Calculated properties

Crystal & Symmetry & System & Method & Remark & Result & experiment \\
\hline
CaGa$_4$O$_7$ & C2/c & Mo on the Ca site, site fraction 1/4 & DFT-HSE06 & - & theoretical largest spacing between adjacent energy levels near the Fermi level 2.436 eV; theoretical E$_{gap}$ (HOMO-LUMO) 1.046 eV; net magnetic moment of the simulation cell (spin only) 4 μ_B; highest spin moment of any atom 2.603 μ_B & - \\
ScCuSe$_2$ & P3m1 & - & BEEF-vdW & - & theoretical largest spacing between adjacent energy levels near the Fermi level 0.697 eV; theoretical E$_{gap}$ (HOMO-LUMO) 0.697 eV & - \\
YGaAl$_6$N$_8$ & P$\bar{4}$2m & neutral vacancy on the Al sublattice (site 1 of 3), simulation box of 32 atoms & GW (G0W0@r²SCAN) & doubtful: the cell, or its vacuum, may be too small for this result & theoretical largest spacing between adjacent energy levels near the Fermi level 1.675 eV; theoretical E$_{gap}$ (HOMO-LUMO) 1.675 eV & - \\
ordered Sn$_{0.125}$Ge$_{0.75}$Si$_{0.125}$ & Pm & - & DFT-HSE06 & - & theoretical largest spacing between adjacent energy levels near the Fermi level 0.350 eV; theoretical E$_{gap}$ (HOMO-LUMO) 0.350 eV & - \\
AgAlGeS$_4$ & I$\bar{4}$ & - & HISS+SOC & - & theoretical largest spacing between adjacent energy levels near the Fermi level 3.914 eV; theoretical E$_{gap}$ (HOMO-LUMO) 3.914 eV & - \\
Y$_3$Sc$_3$In$_2$N$_8$ & P2/m & - & DFT-HSE06 & - & theoretical largest spacing between adjacent energy levels near the Fermi level 1.821 eV; theoretical E$_{gap}$ (HOMO-LUMO) 1.821 eV & - \\
NiAs-type MgTe & P6$_3$/mmc & Cl on the Te site, site fraction 1/36 & r²SCAN+rVV10 & - & theoretical largest spacing between adjacent energy levels near the Fermi level 1.485 eV; theoretical E$_{gap}$ (HOMO-LUMO) 0.000 eV & undoped MgTe (zincblende, F-43m): band gap = 3.4 eV (direct, low temperature) \\
CdSe & Fm$\bar{3}$m & Cu on the Cd site, site fraction 1/16 & DFT-HSE06 & - & theoretical largest spacing between adjacent energy levels near the Fermi level 0.261 eV; theoretical E$_{gap}$ (HOMO-LUMO) 0.000 eV & undoped CdSe (hexagonal (α)): band gap = 1.7 eV (direct) \\
Rb$_2$LaBiS$_4$ & P2/m & - & HISS & - & theoretical largest spacing between adjacent energy levels near the Fermi level 2.880 eV; theoretical E$_{gap}$ (HOMO-LUMO) 2.880 eV & - \\
ordered In$_{0.125}$Ga$_{0.875}$P & R3m & - & r²SCAN+D3(BJ) & - & theoretical largest spacing between adjacent energy levels near the Fermi level 1.544 eV; theoretical E$_{gap}$ (HOMO-LUMO) 1.544 eV & - \\
La$_3$NTe$_3$ & C2/m & P on the Te site (next to 5 La and 1 Te), 5.56% P doping & DFT-HSE06 & - & theoretical largest spacing between adjacent energy levels near the Fermi level 1.137 eV; theoretical E$_{gap}$ (HOMO-LUMO) 1.137 eV; net magnetic moment of the simulation cell (spin only) 1 μ_B; highest spin moment of any atom 0.387 μ_B & - \\
CaH$_2$CdO$_2$Cl$_2$ & P3m1 & - & sX-LDA & - & theoretical largest spacing between adjacent energy levels near the Fermi level 4.319 eV; theoretical E$_{gap}$ (HOMO-LUMO) 4.319 eV & - \\